Calculations on TlMgO$_6$I (No. 149) with r²SCAN+rVV10 yield an electron band mass of 0.23 m_e.

Calculations on PdAg$_2$F$_3$Br (No. 38) with PBEsol (remark: without LO-TO splitting) yield an ω$_{max}$(Γ) of 503 1/cm.

With vdW-DF-cx, we obtain for Pd$_2$TiO$_6$ (No. 162) a lowest Γ-point phonon frequency excluding acoustic modes (imaginary reported as negative) of 186.1 1/cm.

With HSE06, we obtain for K2NiF4-type rubidium tetrafluorozincate a calculated smallest valence-to-conduction band gap at the same k-point of 7.798 eV.

With r²SCAN+SOC, we obtain for MgPt2Ni (Cmmm) (+2.25% shear strain between [010] and [100]) a calculated band gap of 0.00 eV.

With N12, we obtain for HgCd$_2$S$_3$ (No. 36) a calculated band gap of 0.89 eV.

Calculations on Mo$_3$CrZrTa (No. 160) with r2SCAN yield a calculated density of 10.10 g cm⁻³, an average nearest-neighbor distance of 2.731 Å, a lattice parameter a of 5.266 Å, a unit cell dimension c of 12.57 Å and an average distance from the Ta site to its 16 nearest neighbors of 3.095 Å.

Calculations on MoZrSi (No. 189) with r²SCAN+D3(BJ)-ATM+SOC yield a ΔE$_f$ of -0.69 eV/atom.

With PBEsol, we obtain for AlGaInAs$_3$ (No. 44) (remark: without LO-TO splitting) an ω$_{max}$(Γ) of 357 1/cm.

With GW (G0W0 from r²SCAN), we obtain for Ba3Hf2O7 (I4/mmm) (+1.5% biaxial strain in the (100) plane, other dimensions held) a calculated band gap of 5.02 eV.

With HSE06, we obtain for ZrPbAg$_2$S$_2$Se$_2$ (No. 5) (remark: doubtful: it relaxed to a cell whose proportions differ from the given one's by over 8%) a volume of 27.2 Å³ per atom.

Calculations on cadmium metatitanate (No. 161) with r²SCAN+D3(BJ) yield a static dielectric constant of 39.9. When CdTiO3 (phase not stated) is measured, the static permittivity is 200 (293 K).

With PBEsol, we obtain for dibismuth tritelluride (No. 167) (remark: doubtful) a mean electronic dielectric constant ε$_∞$ of 26.55 and an orientationally averaged refractive index in the long-wavelength limit of 5.153. In the lab, Bi2Te3 (R-3m) shows an electronic permittivity of 50 (along c) and a refractive index of 9.2.

With r2SCAN, we obtain for CuMoV$_2$ (No. 123) a near-Fermi-level density of states (DOS, window half-width ≈ 0.2 eV) of 0.996 states/eV per atom and a mean Fermi speed of 2.775 10⁵ m/s.

Calculations on YIn3GaN5 (R3m) (on the lattice of ScIn3GaN5) with r2SCAN yield a lowest Γ-point phonon frequency excluding acoustic modes (imaginary reported as negative) of 29.87 1/cm.

With rVV10, we obtain for TaHf$_2$Se$_3$Te$_3$ (No. 156) (under biaxial strain of -1.5% in the (0001) plane) a near-Fermi-level density of states (DOS, window half-width ≈ 0.2 eV) of 0.451 states/eV per atom, an E$_{strain}$ of 4.124 meV per atom and a mean in-plane stress (negative in compression) of -1.697 GPa.

Calculations on tungsten diphosphide (No. 12) with vdW-DF-cx yield a near-Fermi-level density of states (DOS, window half-width ≈ 0.2 eV) of 0.288 states/eV per atom.

Calculations on Zr$_4$C$_3$O (No. 221) with HISS+SOC yield a volume of 12.5 Å³ per atom.

With SCAN+rVV10, we obtain for hexagonal calcium dihydride (relaxed from Cmcm) an E − E(Pnma) of 57.58 meV per atom.

With r2SCAN, we obtain for InAlN2 (P3m1) (at 7.5 GPa) a (V − V$_0$)/V$_0$ of -4.029 %.

Calculations on Pt$_3$Si (No. 140) with HISS yield a calculated band gap of 0.00 eV.

Calculations on V2PdCu (P4/mmm) (on the lattice of V2NiCu) with r2SCAN yield a basal-plane resistivity due to electron-phonon scattering at 300 K of 16.43 μΩ-cm, a 300 K lattice-scattering resistivity along c of 26.81 μΩ-cm, a λ of 0.550 and an electronic MFP λ$_e$ (T = 300 K) of 4.074 nm.

Calculations on TaAlPt4 (F-43m) with MACE-MPA-0 (machine-learned potential) yield a ΔE$_f$ of -0.20 eV/atom.

Calculations on CaLaAl2Si2 (P-3m1) with PBEsol yield a near-Fermi-level density of states (DOS, window half-width ≈ 0.2 eV) of 0.442 states/eV per atom, a polycrystalline shear modulus in the Voigt-Reuss-Hill approximation of 49.43 GPa, an aggregate Young's modulus Y (VRH) of 119.4 GPa, an elastic stiffness constant C$_{11}$ of 166.4 GPa, an elastic stiffness constant C$_{12}$ of 56.52 GPa and an elastic stiffness constant C$_{13}$ of 35.57 GPa.